rock-salt CaS (space group Fm-3m)
functional: DFT-PBE
mass per unit volume: 2.565 g/cc
average nearest-neighbor distance ⟨dNN⟩: 2.858 Å
unit cell dimension a: 5.717 Å
⟨d⟩ from the S site to its 6 NNs: 2.858 Å
experiment: density = 2.58 g/cm³ (oldhamite, specific gravity), a = 5.69 Å (cubic)

VMnO3 (space group R32)
functional: DFT-PBEsol
mass per unit volume: 5.051 g/cc
average nearest-neighbor distance ⟨dNN⟩: 1.969 Å
unit cell dimension a: 5.077 Å
lattice parameter c: 13.60 Å
⟨d⟩ from the Mn site to its 6 NNs: 2.072 Å

monoclinic BeCd4Zn3Se8 (space group Pm, no. 6)
functional: DFT (LDA)
mass per unit volume: 5.691 g/cc
average nearest-neighbor distance ⟨dNN⟩: 2.409 Å
unit cell dimension a: 7.028 Å
length of lattice vector b: 4.017 Å
lattice parameter c: 13.30 Å
lattice parameter β (conventional cell): 90.43 degrees

TiWO5 (space group Pmn21)
functional: DFT-PBE
mass per unit volume: 5.463 g/cc
average nearest-neighbor distance ⟨dNN⟩: 1.817 Å
unit cell dimension a: 3.814 Å
length of lattice vector b: 3.913 Å
lattice parameter c: 12.70 Å
⟨d⟩ from the Ti site to its 5 NNs: 1.981 Å

orthorhombic ScTa2V (space group Pmm2, no. 25)
functional: DFT-PBE
mass per unit volume: 10.42 g/cc
average nearest-neighbor distance ⟨dNN⟩: 2.815 Å
unit cell dimension a: 3.356 Å
length of lattice vector b: 4.549 Å
lattice parameter c: 4.778 Å
⟨d⟩ from the Ta site to its 12 NNs: 2.987 Å

L10 NiFe
functional: DFT-PBEsol
mass per unit volume: 8.812 g/cc
average nearest-neighbor distance ⟨dNN⟩: 2.476 Å
unit cell dimension a: 2.476 Å
lattice parameter c: 3.522 Å
⟨d⟩ from the Ni site to its 12 NNs: 2.481 Å
experiment: a = 2.533, c = 3.582 Å (tetrataenite, tetraauricupride type, primitive tetragonal cell, Z=1); NiFe (tetrataenite, P4/mmm): density = 8.275 g/cm³ (calculated from cell)

tetragonal LuPd2 (space group I4/mmm, no. 139)
functional: DFT-PBE
mass per unit volume: 11.52 g/cc
average nearest-neighbor distance ⟨dNN⟩: 2.902 Å
unit cell dimension a: 3.512 Å
lattice parameter c: 9.064 Å
⟨d⟩ from the Pd site to its 10 NNs: 2.931 Å

cubic La3Mg (space group Pm-3m, no. 221)
functional: DFT-PBEsol
mass per unit volume: 5.774 g/cc
average nearest-neighbor distance ⟨dNN⟩: 3.553 Å
unit cell dimension a: 5.024 Å
⟨d⟩ from the Mg site to its 12 NNs: 3.553 Å

La2MnTiO6 (space group P4/mmm)
functional: DFT-PBEsol
mass per unit volume: 6.835 g/cc
average nearest-neighbor distance ⟨dNN⟩: 2.072 Å
unit cell dimension a: 3.893 Å
lattice parameter c: 7.639 Å
⟨d⟩ from the Mn site to its 6 NNs: 1.929 Å

orthorhombic MgAlGaO4 (space group Imma, no. 74)
functional: DFT-PBEsol
mass per unit volume: 4.396 g/cc
average nearest-neighbor distance ⟨dNN⟩: 1.941 Å
unit cell dimension a: 5.780 Å
length of lattice vector b: 5.858 Å
lattice parameter c: 8.256 Å
⟨d⟩ from the Al site to its 6 NNs: 1.933 Å

AlN (space group F-43m)
functional: DFT-PBE
mass per unit volume: 3.194 g/cc
average nearest-neighbor distance ⟨dNN⟩: 1.906 Å
unit cell dimension a: 4.401 Å
⟨d⟩ from the Al site to its 4 NNs: 1.906 Å
experiment: a = 4.38 Å (zincblende, 298 K); AlN (2H, P63mc): density = 3.26 g/cm³

cubic Au3Si (space group Fm-3m, no. 225)
functional: DFT (r2SCAN)
mass per unit volume: 14.88 g/cc
average nearest-neighbor distance ⟨dNN⟩: 2.820 Å
unit cell dimension a: 6.513 Å
⟨d⟩ from the Si site to its 8 NNs: 2.820 Å

GeNbO4 (space group R-3m)
functional: DFT-PBE
mass per unit volume: 6.170 g/cc
average nearest-neighbor distance ⟨dNN⟩: 2.099 Å
unit cell dimension a: 3.575 Å
lattice parameter c: 16.74 Å
⟨d⟩ from the Ge site to its 8 NNs: 2.190 Å

cubic Ba3CaH8 (space group Pm-3m, no. 221)
functional: DFT-PBE
mass per unit volume: 3.336 g/cc
average nearest-neighbor distance ⟨dNN⟩: 2.552 Å
unit cell dimension a: 6.118 Å
⟨d⟩ from the H site to its 10 NNs: 2.896 Å

MgGeN2 (space group R-3m)
functional: DFT-PBE
mass per unit volume: 3.640 g/cc
average nearest-neighbor distance ⟨dNN⟩: 1.839 Å
unit cell dimension a: 3.450 Å
lattice parameter c: 16.59 Å
⟨d⟩ from the Ge site to its 2 NNs: 1.699 Å
experiment: MgGeN2 (Pna21): density = 4.41 g/cm³ (X-ray density, X-ray powder diffraction)

P2O3 (space group Fd-3m)
functional: r²SCAN+D3(BJ)
mass per unit volume: 2.219 g/cc
average nearest-neighbor distance ⟨dNN⟩: 1.651 Å
unit cell dimension a: 10.96 Å
⟨d⟩ from the P site to its 3 NNs: 1.651 Å
experiment: P2O3 (P21/m): density = 2.135 g/cm³ (294 K, dilatometry)

vacancy-ordered double perovskite Cs2SnCl6, -2% biaxial strain in the (001) plane
functional: DFT-PBE
mass per unit volume: 3.276 g/cc
average nearest-neighbor distance ⟨dNN⟩: 2.754 Å
minimum first-shell distance around Cs: 3.728 Å
longest Cs bond length in the first coordination shell: 3.798 Å
strain along the (001) plane normal: 1.898 %

Sn2Si3O10 (space group C2)
functional: DFT (r2SCAN)
mass per unit volume: 2.048 g/cc
average nearest-neighbor distance ⟨dNN⟩: 1.679 Å
unit cell dimension a: 11.14 Å
length of lattice vector b: 12.60 Å
lattice parameter c: 7.667 Å
lattice parameter β (conventional cell): 133.5 degrees

simple cubic Sn
functional: DFT (r2SCAN)
mass per unit volume: 6.899 g/cc
average nearest-neighbor distance ⟨dNN⟩: 3.057 Å
unit cell dimension a: 3.057 Å
⟨d⟩ from the Sn site to its 6 NNs: 3.057 Å
experiment: Sn (white tin, I41/amd): density = 7.29 g/cm³ (288 K)

tetragonal Ca2HfSnO6 (space group P4/mmm, no. 123)
functional: DFT-PBEsol
mass per unit volume: 5.948 g/cc
average nearest-neighbor distance ⟨dNN⟩: 2.181 Å
unit cell dimension a: 4.053 Å
lattice parameter c: 8.046 Å
⟨d⟩ from the Ca site to its 12 NNs: 2.859 Å

hexagonal ScNbS4 (space group P-6m2, no. 187)
functional: PBE+D3(BJ)
mass per unit volume: 3.811 g/cc
average nearest-neighbor distance ⟨dNN⟩: 2.498 Å
unit cell dimension a: 3.520 Å
lattice parameter c: 10.81 Å
⟨d⟩ from the S site to its 3 NNs: 2.498 Å

Cu2BiGaO4 (space group P-3m1)
functional: DFT (r2SCAN)
mass per unit volume: 7.086 g/cc
average nearest-neighbor distance ⟨dNN⟩: 1.926 Å
unit cell dimension a: 3.264 Å
lattice parameter c: 11.93 Å
⟨d⟩ from the Cu site to its 2 NNs: 1.831 Å

monoclinic Li4GeSiSe6 (space group Cm, no. 8)
functional: DFT-PBE
mass per unit volume: 3.467 g/cc
average nearest-neighbor distance ⟨dNN⟩: 2.388 Å
unit cell dimension a: 7.184 Å
length of lattice vector b: 12.35 Å
lattice parameter c: 6.505 Å
lattice parameter β (conventional cell): 90.36 degrees

hexagonal La3AgSnS7 (space group P6_3, no. 173)
functional: DFT (r2SCAN)
mass per unit volume: 5.015 g/cc
average nearest-neighbor distance ⟨dNN⟩: 2.546 Å
unit cell dimension a: 10.48 Å
lattice parameter c: 6.046 Å
⟨d⟩ from the Sn site to its 4 NNs: 2.394 Å
experiment: density = 5.158 g/cm³ (hexagonal, calculated from lattice parameters), a = 10.378, c = 5.99 Å (hexagonal)